MoSi2 in I4/mmm, free-standing 1.13 nm thick (110) film, 5 atomic layers, with 5.6 Cl atoms/nm² adsorbed in an ordered layer on the top face by r²SCAN -> electronic density of states D(EF) per atom of the conducting material 0.391 states/(eV atom)
TiSi2 in Fddd, orthorhombic, free-standing 2.98 nm thick (001) film, with a the shortest axis and c the longest, 14 atomic layers, with 5.1 N atoms/nm² adsorbed in an ordered layer on the top face by RPBE on rescaled r²SCAN geometries (remark: functionals differ widely on its moments) -> electronic density of states D(EF) per atom of the conducting material 0.469 states/(eV atom)
HfN in Fm-3m, cubic, randomly placed Ru atoms on Hf sites, 12.0 per 100 lattice sites, or 24% of the Hf sites by LDA on PBEsol geometries (remark: not fully relaxed) -> DOS at EF 0.24 states/(eV atom)
Ni2Si in Pnma, orthorhombic, randomly placed Si vacancies, 12.0 per 100 lattice sites, or 36% of the Si sites, begun with parallel moments by LDA on PBEsol geometries (remark: the lattice partly rebuilt itself on relaxing; not fully relaxed) -> DOS at EF 0.68 states/(eV atom)
Pt2Al3 in P-3m1, free-standing 3.11 nm thick (0001) film, 30 atomic layers, both faces Al-terminated and cut 0.97 Å above the next Pt layer by PBEsol on rescaled r²SCAN geometries -> DOS at EF 0.196 states/(eV atom)
TaSi2 in P6222, free-standing 2.4 nm thick (0001) film, 11 atomic layers by r²SCAN -> DOS at EF 0.497 states/(eV atom)
Co2Si in Pnma, orthorhombic, randomly placed Co atoms on Si sites, 12.0 per 100 lattice sites, or 36% of the Si sites, begun with parallel moments by GGA-PBEsol (remark: any ferromagnetism of this host is weak, and may not be real) -> DOS at EF 0.89 states/(eV atom)
Re in P63/mmc, free-standing 1.34 nm thick (0001) film, 6 atomic layers by RPBE on rescaled r²SCAN geometries -> DOS at EF 0.702 states/(eV atom)
Al in Fm-3m, cubic, randomly placed Co atoms on Al sites, 12.0 per 100 lattice sites, begun with parallel moments by LDA on PBEsol geometries -> DOS at EF 0.42 states/(eV atom)
AlRh in Pm-3m, cubic, free-standing 5.05 nm thick (110) film, 24 atomic layers by RPBE on rescaled r²SCAN geometries -> DOS at EF 0.271 states/(eV atom)
Cu in Fm-3m, cubic, randomly placed Hf atoms on Cu sites, 2.9 per 100 lattice sites by LDA on PBEsol geometries -> DOS at EF 0.33 states/(eV atom)
AlCu3 in Pmmn, orthorhombic, free-standing 1.16 nm thick (010) film, with the a axis shorter than b, 9 atomic layers, both faces Al/Cu-terminated by r²SCAN -> DOS at EF 0.267 states/(eV atom)
ScAl3 in Pm-3m, cubic, free-standing 1.3 nm thick (110) film, 9 atomic layers, both faces Al-terminated, with 4.2 H atoms/nm² adsorbed in an ordered layer on the top face by PBEsol on rescaled r²SCAN geometries -> electronic density of states D(EF) per atom of the conducting material 0.422 states/(eV atom)
TaC in Fm-3m, cubic, free-standing 1.04 nm diameter [110] nanowire, 24 atoms per repeat, as Ta12C12 by RPBE on rescaled r²SCAN geometries -> DOS at EF 0.512 states/(eV atom)
Pd2Al3 in P-3m1, free-standing 1.2 nm diameter [2-1-10] nanowire, 30 atoms per repeat, as Al18Pd12 by RPBE on rescaled r²SCAN geometries -> DOS at EF 0.399 states/(eV atom)
ZrAl3 in I4/mmm, tetragonal, free-standing 0.62 nm diameter [100] nanowire, D023 structure, 7 atoms per repeat, as Al5Zr2 by PBEsol on rescaled r²SCAN geometries -> DOS at EF 0.761 states/(eV atom)
CoSi in P213, cubic, free-standing 1.75 nm thick (100) film, 32 atomic layers, both faces Co/Si-terminated and cut 0.87 Å above the next Co/Si layer, with 5.2 H atoms/nm² adsorbed in an ordered layer on the top face by PBEsol on rescaled r²SCAN geometries (remark: functionals differ widely on its moments) -> electronic density of states D(EF) per atom of the conducting material 0.477 states/(eV atom)
MoP in P-6m2, hexagonal, free-standing 2.05 nm diameter [0001] nanowire, 73 atoms per repeat, as Mo37P36 by PBEsol on rescaled r²SCAN geometries (remark: functionals differ widely on its moments; its moments gain little, and may vanish with more k-points) -> DOS at EF 0.559 states/(eV atom)
Mo3Si in Pm-3n, cubic, free-standing 0.64 nm diameter [110] nanowire, 15 atoms per repeat, as Mo11Si4 by r²SCAN (remark: magnetic here, unlike the bulk, perhaps spuriously; functionals differ widely on its moments; its moments gain little, and may vanish with more k-points) -> DOS at EF 0.472 states/(eV atom)
Al2Pt in Fm-3m, cubic, free-standing 3.15 nm thick (100) film, 21 atomic layers, both faces Al-terminated by PBEsol on rescaled r²SCAN geometries -> DOS at EF 0.378 states/(eV atom)
TaN in Fm-3m, free-standing 0.74 nm diameter [100] nanowire, 18 atoms per repeat, as Ta9N9 by RPBE on rescaled r²SCAN geometries -> DOS at EF 0.235 states/(eV atom)
Ta2N in P-3m1, trigonal, free-standing 0.49 nm thick (0001) film, 3 atomic layers, both faces Ta-terminated and cut 1.26 Å above the next N layer by PBEsol on rescaled r²SCAN geometries -> DOS at EF 0.465 states/(eV atom)
AlTi in P4/mmm, tetragonal, free-standing 1.27 nm diameter [001] nanowire, indices of the four-atom cell, 32 atoms per repeat, as Al16Ti16 by PBEsol on rescaled r²SCAN geometries -> DOS at EF 1.08 states/(eV atom)
Ta in Im-3m, randomly placed Re atoms on Ta sites, 3.0 per 100 lattice sites by r²SCAN on PBEsol geometries -> DOS at EF 1.2 states/(eV atom)